Q: What does r2SCAN+SOC give for monoclinic ZrCu2Te3 in C2/m, no. 12?
A: The electronic DOS in a window of about ±0.4 eV centered on the Fermi energy is 0.093 states/eV per atom.

Q: What does DFT-r2SCAN give for a Sr-for-Ba substitution (SrBa) in monoclinic BaGe6 in P21/m, no. 11 (1 out of 4)?
A: The electronic DOS in a window of about ±0.4 eV centered on the Fermi energy is 0.286 states/eV per atom.

Q: What does DFT-HSE06 give for tetragonal InPd4La2Si3 in P-4m2, no. 115?
A: The electronic DOS in a window of about ±0.4 eV centered on the Fermi energy is 0.446 states/eV per atom.

Task: estimate the optB86b-vdW result for Ti6Cu4In3Pb3 in Amm2.
Answer: electronic DOS in a window of about ±0.4 eV centered on the Fermi energy 0.768 states/eV per atom

Task: estimate the optPBE-vdW result for a neutral Si vacancy in YCuSi in P4/nmm (24-atom cell).
Answer: electronic DOS in a window of about ±0.4 eV centered on the Fermi energy 0.483 states/eV per atom

Task: estimate the r2SCAN+SOC result for a neutral Pd antisite on the Au site (PdAu) (next to 5 Au and 5 Zr) in tetragonal Au3PdZr2 in P4mm, no. 99 (24-atom host supercell).
Answer: electronic DOS in a window of about ±0.4 eV centered on the Fermi energy 0.370 states/eV per atom

Task: estimate the DFT-HSE06 result for a Cd-for-Zn substitution (CdZn) in trigonal ZnCo2ScGe2 in P-3m1, no. 164 (1 out of 6).
Answer: electronic DOS in a window of about ±0.4 eV centered on the Fermi energy 0.434 states/eV per atom

Q: What does DFT-r2SCAN give for orthorhombic Mo10NbTi3Ta2 in Amm2, no. 38?
A: The electronic DOS in a window of about ±0.4 eV centered on the Fermi energy is 0.839 states/eV per atom and the energy of mixing ΔE_mix (reference states: TaNb2Mo5 and TaTi2Mo5, both in space group I4/mmm) is -5.438 meV/atom.